ScB12H12 in C2/c by DFT-HSE06 => largest magnitude of the magnetisation integrated over one Sc-centred atomic sphere 0.53 μB
Sc3Fe4P4 in Immm by DFT-r2SCAN => PDOS(E_F) of scandium 3d orbitals per eV per atom of Sc 0.56, PDOS(E_F) of iron 3d orbitals per eV per atom of Fe 0.90, PDOS(E_F) of phosphorus 3p orbitals per eV per atom of P 0.16
Fe2PaVO8 in I-4m2 by r2SCAN+U => DOS effective mass m_d* of the conduction band 9.1 m_0, conduction-band effective DOS at 300 K 6.8e+20 cm⁻³, energy offset of the next same-spin conduction band 0.00 eV, effective mass (holes) 1.4 m_0, hole DOS mass m_dh 3.6 m_0, N_V (300 K) 1.7e+20 cm⁻³
LaZrSbO6 in P312 by DFT-HSE06 => computed min. direct gap 5.08 eV, bandgap calculated with spin–orbit coupling (SOC) 5.07 eV, computed spin-orbit-corrected direct band-gap energy 5.07 eV
Sr3ScTi2O9 in P-3m1 by DFT-HSE06 => largest magnitude of the magnetisation integrated over one O-centred atomic sphere 0.15 μB
K2Sc2HfS6 in C2/m by r2SCAN with spin–orbit coupling => spin-orbit-induced spin splitting in the valence band 0.00 meV, linear-in-k valence-band spin-splitting parameter 0.00 eV Å, conduction-band spin splitting Δ_c 0.00 meV, conduction band spin splitting parameter α_c 0.00 eV Å
CH6MnN10 in P21/c by r2SCAN+rVV10 => Pugh's ductility index (B/G) 2.17, longitudinal wave velocity 4.36 km s⁻¹, shear wave velocity 2.33 km s⁻¹, average acoustic velocity 2.61 km s⁻¹, θ_Debye 355 K, amorphous limit of the lattice thermal conductivity 1.1 W/mK
Nb2CrFe3 in P63/mmc by DFT-r2SCAN => computed VBM–CBM gap 0.00 eV
Pd5B in P21/c by DFT-r2SCAN => mean Bader atomic volume of palladium 15.5 Å^3, mean Bader atomic volume of boron 5.5 Å^3
NaZnMoO4(OH) in Pnma by DFT-r2SCAN => electron occupation of the 3d subshell per zinc atom 9.9, barycentre of the filled part of the Zn 3d band referenced to the valence band edge E_v -4.18 eV, electron occupation of the 4d subshell per molybdenum atom 3.4, barycentre of the filled part of the Mo 4d band referenced to the valence band edge E_v -4.38 eV, electron occupation of the 2p subshell per oxygen atom 4.9, barycentre of the filled part of the O 2p band referenced to the valence band edge E_v -2.79 eV
MoNi5Zn4 in P4/mmm by DFT-r2SCAN => σ_abs/V for a small spherical nanoparticle in water at λ = 400–700 nm 18 μm²/μm³, σ_abs/V for a small spherical nanoparticle in water at λ = 700–1350 nm 4.5 μm²/μm³
YIrPtSi2 in P4/nmm by DFT-r2SCAN => electron occupation of the 3p subshell per silicon atom 2.9, silicon 3p band centre (filled states only, Fermi level at zero) -4.51 eV
RhPt3In in Cmcm by DFT-r2SCAN => mean Bader atomic volume of rhodium 15.0 Å^3, mean Bader atomic volume of platinum 16.9 Å^3, mean Bader atomic volume of indium 12.9 Å^3
Ta2Ir2InSb in I-42d by DFT-r2SCAN => volume 19.8 Å^3/atom
CoB (cobalt monoboride) in Cmcm by DFT-r2SCAN => elastic shear modulus 163 GPa, Young's modulus of elasticity 414 GPa, ν 0.27, crystal density 7.58 g/cm3, modulus of hydrostatic compression 299 GPa, universal anisotropy factor A_U 0.33 [lab value: CoB (orthorhombic, Pnma): density = 7.32 g/cm³]
La2CSe in R-3m by DFT-r2SCAN => Pugh's ductility index (B/G) 1.79, longitudinal wave velocity 4.86 km s⁻¹, shear wave velocity 2.75 km s⁻¹, average acoustic velocity 3.06 km s⁻¹, θ_Debye 312 K, amorphous limit of the lattice thermal conductivity 0.68 W/mK